Calculated properties

SiMe2(NMe2)2 adsorbed on hydroxylated β-Ga2O3(010), with 5.8 terminal OH and 5.8 bridging OH per nm², coverage 0.73 per nm², intact by r²SCAN+rVV10 (remark: not checked against measurements) -> ΔE_ads (negative means binding) -1.04 eV
F adatom on Cl-precovered (5.1 per nm²), Si-terminated IrSi(011) (axes b < a < c), 1.57 nm² surface supercell by optB88-vdW//rev-vdW-DF2 (remark: the same calculation in rev-vdW-DF2 missed its lab check on clean surfaces) -> binding energy to the surface (negative if bound) -4.65 eV, coverage-induced change in adsorption energy from the clean surface (positive if weaker) 0.84 eV
HCOOH adsorbed on Ru(0001) precovered with 2,4-dimethylpentadienyl at 1.3 per nm², 1.59 nm² cell, dmpd: 2,4-dimethylpentadienyl by rev-vdW-DF2 (remark: this method missed its lab check on clean surfaces) -> binding energy to the surface (negative if bound) -0.79 eV
TaCl5 on amorphous HfO2 (6.7 F per nm²), associative (non-dissociative) adsorption at 0.84 nm⁻² by r²SCAN+rVV10 (remark: not checked against measurements; one small patch, and a learned potential made the glass; the surface is metastable, as it has a lower form) -> ΔE_ads (negative means binding) -2.01 eV
InMe3 adsorbed on fluorinated monoclinic ZrO2(001), with 7.5 bridging F per nm², associative (non-dissociative) adsorption at 0.93 nm⁻² by r²SCAN+rVV10 (remark: not checked against measurements) -> ΔE_ads (negative means binding) -1.12 eV
Al(CH3CH(CH2)CH3)F2/RuAl(110) (Al/Ru-terminated) by optB88-vdW//rev-vdW-DF2 (remark: the same calculation in rev-vdW-DF2 missed its lab check) -> binding energy to the surface (negative if bound) -1.90 eV, reaction energy to form it from solid aluminum and gaseous CH4, HF and H2 -2.32 eV
Rh(acac)3 adsorbed on Rh(211) precovered with 5.6 Al per nm², 1.78 nm² cell, acac: acetylacetonate by rev-vdW-DF2 (remark: this method missed its lab check on clean surfaces) -> binding energy to the surface (negative if bound) -2.95 eV, coverage-induced change in adsorption energy from the clean surface (positive if weaker) -0.13 eV
Mo(N(CH3)2)4 adsorbed on Mo(110) precovered with 9.1 CO per nm², 1.75 nm² surface supercell by RPBE//rev-vdW-DF2 (remark: the same calculation in rev-vdW-DF2 missed its lab check on clean surfaces) -> binding energy to the surface (negative if bound) -0.08 eV
Ru/Si-terminated CsCl-type RuSi(110) precovered with 4.1 I per nm², with RuO4 adsorbed, 0.97 nm² surface supercell by r²SCAN+rVV10//rev-vdW-DF2 (remark: the same calculation in rev-vdW-DF2 missed its lab check on clean surfaces; the surface itself rearranges; the layer rearranges into a higher form than its reference, and a lower one may exist) -> binding energy to the surface (negative if bound) -4.43 eV, coverage-induced change in adsorption energy from the clean surface (positive if weaker) 1.01 eV
CH4 on the (101) face of Al/Cu-terminated θ-CuAl2 by RPBE//rev-vdW-DF2 (remark: the same calculation in rev-vdW-DF2 missed its lab check) -> binding energy to the surface (negative if bound) 0.05 eV
CO on α-quartz SiO2(0001) with a surface F density of 9.7 nm⁻², associative (non-dissociative) adsorption at 0.70 nm⁻² by RPBE-D3//r²SCAN+rVV10 (remark: not checked against measurements) -> ΔE_ads (negative means binding) -0.12 eV
HNMe2 adsorbed on bare tetragonal W2N(001), of the β-Mo2N type, associative (non-dissociative) adsorption at 0.68 nm⁻² by r²SCAN+rVV10 (remark: this method missed its lab check; the surface is metastable, as it has a lower form) -> ΔE_ads (negative means binding) -1.81 eV